{"compound": "CuNi4Ta", "space_group": "F-43m", "method": "r2SCAN", "colour CIELAB (L*)": 80, "colour CIELAB (a*)": 6, "colour CIELAB (b*)": 3, "colour CIELAB (C*)": 7}
{"compound": "SrIrGaSn", "space_group": "R3m", "method": "r2SCAN", "colour CIELAB (L*)": 78, "colour CIELAB (a*)": 2, "colour CIELAB (b*)": 8, "colour CIELAB (C*)": 8}
{"compound": "Ta4ScB6", "space_group": "Cmmm", "method": "r2SCAN", "colour CIELAB (L*)": 75, "colour CIELAB (a*)": 1, "colour CIELAB (b*)": 5, "colour CIELAB (C*)": 5}
{"compound": "AlZn2Fe", "space_group": "I4/mmm", "method": "r2SCAN", "colour CIELAB (L*)": 79, "colour CIELAB (a*)": 0.00, "colour CIELAB (b*)": -5, "colour CIELAB (C*)": 5}